Simulation summary

- Si2CN4 (silicon carbodiimide nitride) (Aea2), interstitial argon: r²SCAN with HSE06 band edges (remark: the carriers may be the host's own; a lower state may be missing; a charge may not be stable) lowest stable charge -4 e
- F–Si(100)(2×1) with one Si–F bond per dimer atom, surface F atom (bonded to Hf of the adsorbate; 0.7 Å above the adsorbate-free surface's top heavy atom) beside reacted HfCp(NMe2)3 (split into C9H17FHfN2 (with F from the slab, with no bond to the surface) and C2H6N (on Si)), adsorption density 0.85 nm⁻²: HSE06 ΔSCF on r²SCAN+rVV10 geometries (remark: its lab check passed, but had no case like this; other products may be lower) core-level F 1s binding energy (from the vacuum level of the adsorbate-free surface, calibrated to one measured line) 689.83 eV
- fluorinated monoclinic ZrO2(-111), with 18.0 F per nm², reaction Zr(NH2)3* + F* → Zr vacancy + ZrF(NH2)3(g) at a top Zr atom (originally bonded to 6 F; already out on the surface, 6.4 Å from its lattice site), in a rebuilt form of the surface, 1.33 nm² cell: HSE06-D3(BJ)//r²SCAN+rVV10 (remark: not checked against measurements; includes a rearrangement of the surface; the surface has many rebuilt forms, and lower ones may exist; the surface is metastable, as it has a lower form) desorption energy of the etch product 4.23 eV
- uncovered (110) surface of GeO2 with the rutile structure, ordered monolayer of the carboxylic acid C7H6O2 (R-COOH → RCOO* + H*, R = phenyl, H* on a surface anion), surface density 4.2 molecules per nm², 3 in each cell: BEEF-vdW on rev-vdW-DF2 geometries (remark: this kind of calculation missed its lab check; sensitive to the slab's thickness; such changes were mostly too negative) change in work function on coating (the step in the vacuum level, with no band bending) -2.76 eV
- product complex of the gas-phase abstraction Pt(MeCp)(CH3)3 + O → Pt(MeCp)(CH2)(CH3)2 + OH, spin multiplicity 3: PBE0-D3(BJ)//ωB97X-D3(BJ) (remark: not checked against measurements) enthalpy at 298 K relative to the separated reactants -49.9 kJ/mol
- Ta2N (ditantalum nitride) (P-31m), interstitial carbon, ground-state site, C source: CH4, by-product: H2: PBEsol on rescaled r²SCAN geometries (remark: not checked against measurements; the lowest interstitial has a host atom off its site, which may take a high barrier to reach; in the undisturbed crystal it would dissolve less, bind to vacancies more strongly and perhaps move faster) solution energy (without zero-point energy) 0.99 eV, solution energy (with zero-point energy from r2SCAN) 0.46 eV
- Ga dangling bond with three N back-bonds and added OH near the Si3N4 interface on the polar faces of GaN, at a depth of 0.6 Å in GaN, measured from interface 1 between its Ga face (0001) and Si3N4: DFT (r2SCAN) (remark: one site in one model; the site was built around H, so may be tight; a lower structure may be missing; the passivant also bonds to other atoms; its depth differs with its charge; not checked against measurements) passivation reaction energy (negative if exothermic) exchanging atoms with O2 molecules and H2 molecules (Fermi level at mid-gap of GaN) -4.25 eV, passivation reaction energy (negative if exothermic) from H2O, releasing 1/2 H2 (Fermi level at mid-gap of GaN) -1.77 eV
- amorphous In-Zn oxide (In:Zn = 1:3), Zn atom (bonded to 4 O; 2.48 Å from the defect) at interstitial H (charge +1; as a hydroxyl; nearest metals Zn at 2.3 Å, Zn at 2.5 Å, In at 2.8 Å, In at 2.8 Å and In at 3.0 Å): HSE06 on r²SCAN geometries (remark: such values missed their lab check; a learned potential made the glass; includes a lasting rearrangement of the glass) quadrupole coupling C_Q of ⁶⁷Zn -20.8 MHz